formula	symmetry	system	method	remark	result
(10-10)-oriented AlN functionalized with a single NH<sub>2</sub> at every surface Al site and a single H at every surface N site	-	reaction N-AlMe2* + N → N-AlMe(CH2)* + NH (hydrogen abstraction by a radical; following N-H* + AlMe3 → N-AlMe2* + CH4; the grafted Al is bonded to one N and one NH2 of the surface), computational cell spanning 0.93 nm^2	r2SCAN+rVV10	charges from the smooth valence density	transition-state Bader charge of the reacting carbon atom -0.77 e; transition-state Bader charge of the reacting hydrogen atom 0.29 e; transition-state Bader charge of the reacting nitrogen atom -0.31 e
hydrogenated amorphous silicon carbide (a-SiC:H, 42 at.% H, Si<sub>40</sub>C<sub>44</sub>H<sub>60</sub> cell)	-	reaction Si-C + H2 → Si-H + H-C of one molecule with one Si-C bond, at one 1.88 Å bond taken as typical, where the attacked silicon bonds to 1 H and 3 C and the departing carbon to 2 H and 2 Si, making angles of 108°, 111° and 112° with the bond	transition-state theory on r2SCAN+rVV10	not checked against measurements; the glass is a bond-switching model; other bonds change too; may be several orders of magnitude too high; no tunnelling or back reaction	common logarithm of the rate constant in s⁻¹ at T = 25 °C, given a molecule neighboring the bond -31.0; log₁₀ k<sub>eff</sub> (effective rate per bond in s⁻¹, equilibrium with 1 bar gas, 25 °C) -40.7
Nb3Ni2Si	Fd-3m	r2SCAN structure	r2SCAN + Boltzmann transport with a constant relaxation time	this method missed its lab check on Hall coefficients for a constant mean free path; may not be converged	ordinary Hall coefficient R<sub>0</sub> in the weak-field limit at 295 K (negative for electron-like carriers) -0.832 ×10⁻¹⁰ m³/C
F_O in amorphous In-Zn oxide (In:Zn = 1:5)	-	O site originally coordinated by two Zn at 1.98 and 2.01 Å and two In at 2.16 and 2.23 Å	HISS	a learned potential made the glass; not checked against measurements; one site in one model	ΔE for filling V_O with ½F<sub>2</sub> (q = 0 → +1, E<sub>F</sub> = E<sub>CBM</sub>, negative if favorable) -4.71 eV; ΔE for filling V_O with ½F<sub>2</sub> (q = +2 → +1, E<sub>F</sub> = E<sub>CBM</sub>, negative if favorable) -5.42 eV
CoSi<sub>2</sub>	Fm-3m, #225	W<sub>i</sub> center	RPBE	not checked against measurements	formation energy relative to the most stable W site in the extreme Co-rich limit, where a native defect has zero formation energy 0.15 eV; formation energy relative to the most stable W site in the extreme Si-rich limit, where a native defect has zero formation energy 0.00 eV; formation energy relative to the most stable W site, at the midpoint of the chemical potential range 0.00 eV
Mo(110)/m-HfO<sub>2</sub>(010)/Mo(110) MIM structure with 5.6 added oxygen atoms per nm²	-	Mo atom (bonded to 10 Mo at 2.58 to 3.21 Å and 2 Hf at 3.18 to 3.65 Å; 2.0 Å from the defect's centre; in the electrode's outer plane) at an O vacancy (1.9 Å into the monoclinic HfO2(010) from the electrode's outer plane) in a stack	LAK ΔSCF on r2SCAN geometries	atoms' shifts narrowly missed their lab check; one small model of the interface	Fermi-level-referenced Mo 3d5/2 binding energy (calibrated with one measured line) 227.75 eV; Mo 3d XPS chemical shift from the mean line of the electrode interior in the defect-free stack -0.43 eV
bare Mo(110)	-	Cl atom (bonded to Al) of intact adsorbed AlCl3, coverage 0.89 per nm²	r2SCAN on r2SCAN+rVV10 geometries	at best metastable, as a reacted form is lower	Cl Bader charge (ground state) -0.81 e
a-InGaZnO<sub>4</sub> (low density, 5.53 g/cc)	-	In atom (bonded to 5 O at 2.05 to 2.39 Å), quenched, defect-free, sample ID 4	LAK on r2SCAN geometries	such values missed their lab check, which had only other elements; a learned potential made the glass	nuclear quadrupole interaction constant C_Q(¹¹⁵In) 222 MHz
the reaction cyclo[CH(CH2CH3)CH2CH2CH2CH2]* → cyclo[C(CH2CH3)CH2CH2CH2CH2]* + H* on Ru(10-11)	-	-	harmonic transition-state theory on RPBE//rev-vdW-DF2	-	log10 of the reverse rate constant in s⁻¹ at 300 °C, per site at unit coverages 6.8; log10 of the reaction probability per gas-surface collision at 300 °C -15.0
pristine (111) facet of Cu	-	ordered monolayer of the thiol C18H38S (R-SH → RS* + ½ H2, R = octadecyl), packing density 5.21 molecules/nm², 2 per supercell	optB88-vdW on rev-vdW-DF2 geometries	not checked against measurements; without the metal adatoms that real thiolates bind	per-molecule reaction energy ΔE<sub>r</sub> (from the uncoated surface and gaseous reactant, ΔE<sub>r</sub> < 0 favorable) -3.19 eV
AlMe2Cl adsorbed on amorphous Ta2O5 with 4.7 OH per nm²	-	not dissociated, surface concentration 0.79E14 cm-2	RPBE-D3//r2SCAN+rVV10	not checked against measurements; one small patch, and a learned potential made the glass; the surface is metastable, as it has a lower form	adsorption energy relative to half a free dimethylaluminum chloride molecule, [AlMe2Cl]2 -1.29 eV
α-cristobalite SiO2(101) with 4.9 single silanols per nm²	-	etch step (*O)3Ti(OH) + HF(g) → (*O)3TiF + H2O(g) (HF replacing OH; Ti in place of the reacting Si atom), 1.63 nm² cell	r2SCAN+rVV10	this method missed its lab check on barriers; a higher saddle may lie on the way; the saddle covers only a later part of the step; the saddle covers only part of the step	backward activation energy E<sub>a</sub>,b (adsorbed products as reference) 0.16 eV
an isolated pair of neutral Rb and I atoms	-	lowest electronic state found, relative to the separate atoms	scalar-relativistic PBE0	not checked against measurements	pair potential V(r) at r = 2.2 Å 2.018 eV; pair potential V(r) at r = 2.4 Å -0.831 eV; pair potential V(r) at r = 2.6 Å -2.356 eV
gas-phase reaction Ta(CF3)F4 → Ta(CF3)F3 + F	-	-	a collision-limit estimate on CCSD(T)//PBE0-D3(BJ)	not checked against measurements	upper-bound log10 k(p→∞) at 200 °C, with k in s⁻¹ -46.4; upper-bound log10 k(p→∞) at 300 °C, with k in s⁻¹ -35.2; upper-bound log10 k(p→∞) at 400 °C, with k in s⁻¹ -27.4
surface decomposition of SiCl<sub>2</sub>I<sub>2</sub>* to SiCl<sub>2</sub>I* + I* on the Si termination of TaSi<sub>2</sub>(10-12)	-	-	rev-vdW-DF2	not checked against measurements; the surface itself rearranges	ΔE<sub>r</sub> (each adsorbed species calculated separately) -1.68 eV
TiC	Fm-3m, #225	Ni<sub>i</sub> center	PBEsol on r2SCAN geometries	not checked against measurements	impurity formation energy of Ni with μ_Ni = E<sub>bulk</sub>(Ni) 5.06 eV